Within SCAN0, SiTe in Cmc2_1, no. 36 is found to have a calculated band gap of 1.79 eV. Experimentally, SiTe (amorphous) has an optical gap of 1.24 eV (mobility edge to mobility edge transition, pump-probe reflectivity).

Rh2Co in C2/m, no. 12 (-1.5% axial strain in the [010] direction) was studied in GGA-PBEsol, where its calculated band gap equals 0.00 eV.

CoFeBi2O8 in Cmmm, no. 65 was studied in DFT-LDA, where its calculated band gap equals 0.00 eV.

Within HSE12s, Pb3O4 in Pbam, no. 55 ((001) plane strained biaxially by +0.5%) is found to have a calculated band gap of 2.09 eV. Measurements on unstrained Pb3O4 (red lead, P42/mbc) find a band gap of 2.14 eV.